formula; space group; system; theory; remark; result
intermetallic TaRh2(001) surface; Cmcm; 3.9 Å slab; HSE06; -; calculated energy band gap 0.0 eV
intermetallic Rh2Ir5Pt; C222; -; PBEsol; -; bulk elastic modulus 354 GPa
SnVS3Te; P3m1; neutral sulfur vacancy (site 1 of 3), 24-atom supercell, elemental reference states; r²SCAN+D3(BJ); doubtful: the cell, or its vacuum, may be too small for this result; defect formation energy 2.9 eV
intermetallic TiNb2Ru4Al; R-3m; mercury incorporated on the aluminum sublattice, 1 in every 4 substituted; rVV10; -; electronic DOS in a window of about ±0.4 eV centered on the Fermi energy 0.585 states/eV per atom
Hf5TiC3N3; P3m1; B substituting for C (site 1 of 3), 1 in 9; PBEsol; -; substitution energy 0.9 eV
Cu2CaGeSe4(100) surface; I-42m; 6.1 Å slab; LDA; doubtful: it includes the strain energy of another functional's geometry; surface energy σ 0.8 J/m2
Pd6SnTe2 (palladium tin telluride); I4mm; (100) surface, 6.0 Å slab; r2SCAN; -; "avg. NN distance rNN 2.657 angstrom; film thickness (nucleus to nucleus) 4.719 angstrom; minimum interatomic distance 2.572 angstrom"
beta1-Cu3Al; Fm-3m; Pd substituting for Al, 25% Pd; PBEsol; -; electronic DOS in a window of about ±0.4 eV centered on the Fermi energy 0.313 states/eV per atom
LaRhP; I41md; Ba substituting for La, 1 in 10; HSE06; -; substitution energy 1.8 eV
Cd4HgTe5 (cadmium mercury telluride); I-4m2; (100) surface, 4.6 Å slab; MACE-MPA-0 (machine-learned potential); -; surface energy σ 0.1 J/m2
Ag3VTe4 (silver vanadium telluride); Pmn21; -; PBEsol+DMFT; -; "max. long-lived d moment (PM state) 0.189 μB; maximum equal-time d-shell moment 1.939 μB"
Pb2CdSeTe2; P3m1; (11-20) surface, 10.9 Å film; PET-MAD-S 1.6 (machine-learned potential); -; surface energy σ 0.3 J/m2